crystal	space group	functional	density of states N(E) averaged over approximately EF ± 0.4 eV [states/eV per atom]
orthorhombic Ag11CuSn4	#42	r2SCAN meta-GGA	0.266